Calculated properties

gaseous [Zn(OH)2]2 by PBE0-D3(BJ) → shortest Zn-O bond in the coordination sphere of the central atom 1.785 angstrom, d_max(Zn-O), center to ligand 1.934 angstrom, intrinsic atomic orbital (IAO) charge of the central Zn atom 1.48 e, q_Bader(Zn), central atom 1.30 e, M···M distance (M = central atom) 2.942 angstrom
gaseous Zn(O2CH), name: (formato)zinc by ωB97X-D3(BJ) → shortest central atom–ligand distance d(Zn–O) 2.096 angstrom, maximum centre-to-ligand Zn–O distance 2.104 angstrom, ∠O–Zn–O 63 degrees